Simulation summary

[r2SCAN+rVV10//rev-vdW-DF2] *CH3CH(O)CHN(CH2)CH2 → *CH3CHCHN(CH2)CH2 + *O on NiSi2(111) (Si-terminated) (remark: the same calculation in rev-vdW-DF2 missed its lab check): activation energy from the adsorbed reactant = 1.07 eV
[RPBE//rev-vdW-DF2] reaction Rh(cod)(Cp)* → Rh(Cp)* + cod* on Rh(111) precovered with 5.1 O per nm², 1.57 nm² cell, cod: 1,5-cyclooctadiene (remark: DFT didn't follow the whole path; the reactant is unbound in this method, so this means little): activation energy from the adsorbed reactant = 1.85 eV